{"compound": "monoclinic Mo3GeSi5", "space_group": "Cm", "method": "DFT (PBE)", "electronic density of states near the Fermi level (within about 0.2 eV) [states/eV per atom]": 0.096}
{"compound": "Hg4SeSTe2", "space_group": "P4/mmm", "method": "DFT-LDA", "electronic density of states near the Fermi level (within about 0.2 eV) [states/eV per atom]": 0.501}
{"compound": "hexagonal Cd3BiPAs2", "space_group": "P-6m2", "method": "DFT-LDA", "electronic density of states near the Fermi level (within about 0.2 eV) [states/eV per atom]": 0.206}
{"compound": "orthorhombic GeWO5", "space_group": "Amm2", "method": "r2SCAN meta-GGA", "electronic density of states near the Fermi level (within about 0.2 eV) [states/eV per atom]": 0.115}